DFT results

ZnPb2S2Se (C2)
functional: DFT-LDA
E_form: -0.55 eV per atom

HgRbCO₃F (P-6m2)
functional: DFT-LDA
remark: doubtful: it includes the strain energy of another functional's geometry
E_form: -1.62 eV per atom